With PBEsol, we obtain for the ilmenite cadmium metatitanate (10-11) surface (space group R-3, no. 148) (film 13.0 angstroms in thickness) a surface formation energy of 1.08 J/m2.
Calculations on the Zr2TiC3 (001) surface (space group Immm, no. 71) (film 14.6 angstroms in thickness) with PBEsol (remark: doubtful: it includes the strain energy of another functional's geometry) yield a surface formation energy of 3.41 J/m2.